Calculated properties

MACE-MPA-0 (machine-learned potential) run on LiBS2 (space group I-42d) finished: bulk modulus = 80 GPa
rigid-ion Morse (force field) run on BaSrO₂ (space group P3̄m1), (2,2) superlattice finished: bulk modulus = 63 GPa